First-principles data

| Formula | Space group | System | Method | Remark | Substitution energy [eV] |
|---|---|---|---|---|---|
| Ti2Pd9Ge | P4/mmm | Li substituting for Pd (site 3 of 4), 1 in 36 | r²SCAN+SOC | doubtful: it includes the strain energy of another functional's geometry | 0.49 |
| Au2Nb | P6/mmm | In replacing Nb (In_Nb), 1 out of 9 | PET-OMat-S (machine-learned potential) | - | 0.88 |
| CN2Nb2W | P-6m2 | S replacing N (S_N), 1 out of 8 | r²SCAN+SOC | - | 2.11 |
| SrNbNO2 | P4mm | As substituting for N, 1 in 8 | HSE06 | doubtful: it includes the strain energy of another functional's geometry | 2.22 |
| Th3P4-type Hf3N4 | - | Cu replacing Hf (Cu_Hf), 1 out of 12 | MACE-MPA-0 (machine-learned potential) | - | 6.92 |
| BeSe4Zn3 | P-43m | As replacing Se (As_Se), 1 out of 16 | HSE06 | doubtful: it includes the strain energy of another functional's geometry | 2.64 |
| ordered Cd0.6Zn0.4Se0.2Te0.8 | F222 | Sb replacing Te (Sb_Te) (next to 2 Cd and 2 Zn), 1 out of 12 | r²SCAN+SOC | doubtful: it includes the strain energy of another functional's geometry | 1.66 |
| Sc2Ir | Fd-3m | Ti substituting for Sc (6-fold site), 1 in 16 | HSE06 | - | -0.41 |